## NaLiTe (P-62m), Bi substituting for Te (next to 6 Li and 3 Na), 5.56% Bi
AK13 results
net spin moment of the cell: 1 μB
largest spin moment on one atom: 0.331 μB

## stannite-type Cu2HgSiTe4, substitutional Hf on the Hg site (HfHg), 1 in every 5 substituted
r²SCAN+D3(BJ) results
remark: doubtful
net spin moment of the cell: 0.500 μB
largest spin moment on one atom: 0.308 μB

## CaAl2O4 (No. 11), substitutional Zr on the Ca site (ZrCa), 1 in every 4 substituted
DFT-PBEsol results
net spin moment of the cell: 2 μB
largest spin moment on one atom: 1.066 μB

## Cs8SeCl5Br2 (No. 12), close dopant pair
DFT-r2SCAN results
net spin moment of the cell: 2 μB
largest spin moment on one atom: 0.884 μB
interaction energy of the pair (negative for attraction): -0.042 eV

## SnGe5N8 (No. 82), neutral N vacancy defect (VN) (next to 3 Ge), calculated in a cell of 28 atoms
DFT-PBEsol results
remark: doubtful
net spin moment of the cell: 0.486 μB
largest spin moment on one atom: 0.088 μB

## RbK3Ag2Sb2 (No. 6), neutral K vacancy defect (VK) (site 3 of 3), calculated in a cell of 32 atoms
vdW-DF results
remark: doubtful: the moment doesn't fit the electron count, so bands are partly filled on this k-mesh
net spin moment of the cell: 0.746 μB
largest spin moment on one atom: 0.246 μB

## Li2CaMgCl6 (No. 146), substitutional Sb on the Mg site (SbMg), 1 in every 4 substituted
DFT-r2SCAN results
net spin moment of the cell: 1 μB
largest spin moment on one atom: 0.424 μB

## Mg2Ac4Ni2O11N (No. 123), middle impurity pair
DFT-r2SCAN results
net spin moment of the cell: 2 μB
largest spin moment on one atom: 0.592 μB